Simulation summary

HSE06 on r²SCAN geometries run on a-GaZnO (Ga:Zn = 5:1), Ga atom (bonded to 5 O; 3.81 Å from the defect) at interstitial H (charge -1; as H on metal; nearest metals Ga at 1.6 Å, Ga at 2.4 Å, Ga at 2.9 Å, Ga at 3.0 Å and Zn at 3.1 Å) (remark: such values missed their lab check; a learned potential made the glass; usually not the lowest form at this charge) finished: ⁷¹Ga quadrupolar coupling constant C_Q = 26.6 MHz
HSE06 on r²SCAN geometries run on low-density a-InGaZnO₄ (ρ = 5.53 g/cm³), Ga atom (bonded to 5 O at 1.86 to 2.29 Å), pristine, quenched model 3 (remark: such values missed their lab check; a learned potential made the glass) finished: ⁷¹Ga quadrupolar coupling constant C_Q = -25.6 MHz
r²SCAN run on amorphous Ga2O3, Ga atom (bonded to 4 O; 3.29 Å from the defect) at an O vacancy holding two H (charge 0; as two H on metals; the missing O was bonded to 4 Ga; nearest metals Ga at 1.8 Å, Ga at 2.1 Å, Ga at 2.2 Å, Ga at 2.3 Å and Ga at 3.2 Å) (remark: such values missed their lab check; a learned potential made the glass) finished: ⁷¹Ga quadrupolar coupling constant C_Q = 9.1 MHz, asymmetry parameter of the nuclear quadrupole interaction = 0.53
r²SCAN run on amorphous In-Ga-Zn oxide (In:Ga:Zn = 1:3:6), Ga atom (bonded to 5 O; 3.94 Å from the defect) at interstitial H (charge -1; as a hydroxyl; nearest metals Zn at 2.4 Å, Zn at 2.4 Å, Zn at 2.6 Å, Zn at 2.7 Å and In at 2.7 Å) (remark: such values missed their lab check; a learned potential made the glass; it may ionize in a larger cell; metals trap two of the electrons, and in HSE06 such forms are almost never as stable as charge +1; the sign means little, as η is near 1) finished: ⁷¹Ga quadrupolar coupling constant C_Q = -13.0 MHz, asymmetry parameter of the nuclear quadrupole interaction = 0.92
HSE06 on r²SCAN geometries run on non-crystalline In–Ga–Zn oxide with [In]:[Ga]:[Zn] = 1:3:2, Ga atom (bonded to 4 O; to 6 O without the defect; 2.21 Å from the defect) at an O vacancy holding one H (charge -1; as H on metal; the missing O was bonded to 2 In, 1 Ga and 1 Zn; nearest metals In at 2.0 Å, In at 2.2 Å, Ga at 2.2 Å, Zn at 2.3 Å and Ga at 3.5 Å) (remark: such values missed their lab check; a learned potential made the glass; metals trap two of the electrons, and in HSE06 such forms are almost never as stable as charge +1) finished: ⁷¹Ga quadrupolar coupling constant C_Q = 32.1 MHz
r²SCAN run on non-crystalline In–Ga–Zn oxide with [In]:[Ga]:[Zn] = 3:1:1, Ga atom (bonded to 4 O; 3.59 Å from the defect) at an O vacancy (charge 0; the missing O was bonded to 3 In; nearest metals In at 1.7 Å, In at 1.8 Å, In at 2.2 Å, In at 3.2 Å and Ga at 3.6 Å) (remark: such values missed their lab check; a learned potential made the glass) finished: ⁷¹Ga quadrupolar coupling constant C_Q = -17.8 MHz, asymmetry parameter of the nuclear quadrupole interaction = 0.44
r²SCAN run on non-crystalline In–Ga–Zn oxide with [In]:[Ga]:[Zn] = 1:1:2, Ga atom (bonded to 5 O at 1.87 to 2.15 Å), pristine, quenched model 4 (remark: such values missed their lab check; a learned potential made the glass) finished: ⁷¹Ga quadrupolar coupling constant C_Q = -12.2 MHz, asymmetry parameter of the nuclear quadrupole interaction = 0.57
r²SCAN with semicore states run on a-InGaO (In:Ga = 1:1), Ga atom (bonded to 5 O at 1.83 to 2.08 Å), pristine, quenched model 3 (remark: such values missed their lab check; a learned potential made the glass) finished: ⁷¹Ga quadrupolar coupling constant C_Q = -25.7 MHz
r²SCAN run on amorphous In-Ga-Zn oxide (In:Ga:Zn = 1:4:1), Ga atom (neighbours O at 1.86, 1.90, 1.94 and 2.10 Å; H at 1.67 Å; nearest metal Ga at 2.99 Å; 1.67 Å from the defect) at an O vacancy holding two H (charge +2; as one H on metal and a hydroxyl; the missing O was bonded to 1 In and 2 Ga; nearest metals Ga at 1.6 Å, Ga at 2.0 Å, In at 2.6 Å, Ga at 3.2 Å and Ga at 3.3 Å) (remark: such values missed their lab check; a learned potential made the glass) finished: ⁷¹Ga quadrupolar coupling constant C_Q = -16.0 MHz, asymmetry parameter of the nuclear quadrupole interaction = 0.40
r²SCAN with semicore states run on a-GaZnO (Ga:Zn = 1:1), Ga atom (bonded to 4 O at 1.83 to 1.88 Å), pristine, quenched model 2 (remark: such values missed their lab check; a learned potential made the glass) finished: ⁷¹Ga quadrupolar coupling constant C_Q = 15.6 MHz